Calculated properties

| Formula | Symmetry | System | Method | Remark | Result |
|---|---|---|---|---|---|
| AlRu | Pm-3m, no. 221 | under equibiaxial tensile strain in the (111) plane, relaxed along the normal | DFT-PBEsol | past the first instability in r2SCAN | mean in-plane true stress (at 10% biaxial strain) 30.1 GPa; mean in-plane true stress (at 12% biaxial strain) 32.9 GPa; mean in-plane true stress (at 14% biaxial strain) 34.8 GPa; mean in-plane true stress (at 16% biaxial strain) 36.1 GPa; mean in-plane true stress (at 18% biaxial strain) 36.7 GPa; mean in-plane true stress (at 20% biaxial strain) 36.8 GPa |
| AlN | P63mc | wurtzite structure, in biaxial tension in (11-20), equal strains in the plane, free along its normal | DFT (r2SCAN) | - | mean in-plane true stress (at 0.8% biaxial strain) 3.45 GPa; mean in-plane true stress (at 2% biaxial strain) 8.55 GPa; mean in-plane true stress (at 4% biaxial strain) 16.6 GPa; mean in-plane true stress (at 6% biaxial strain) 23.9 GPa; mean in-plane true stress (at 8% biaxial strain) 30.0 GPa; mean in-plane true stress (at 10% biaxial strain) 35.1 GPa |
| W | Im-3m, no. 229 | under equibiaxial tensile strain in the (111) plane, relaxed along the normal | DFT-PBEsol | past the first instability in r2SCAN | mean in-plane true stress (at 24% biaxial strain) 50.6 GPa |